Calculated properties

orthorhombic OS₈W₃ (space group Cmmm), pressure: 2 GPa; HSE06 hybrid DFT; atomic volume 25.4 Å³ per atom
monoclinic Ba₃CaF₆Sr₂ (space group C2/m); SevenNet-l3i5 (machine-learned potential) (remark: doubtful: it relaxed to a cell whose proportions differ from the given one's by over 8%); atomic volume 29.3 Å³ per atom